Compound & Functional & Computed band gap [eV] & observed \\
\hline
2H-SnS2 & DD-PBE0 & 2.26 & band gap = 2.2 eV (298 K, direct) \\